* acetone adsorbed on bare Mo(110), associative (non-dissociative) adsorption at 0.89 nm⁻²: rev-vdW-DF2 length of the shortest adsorbate-to-surface C-Mo bond 2.19 Å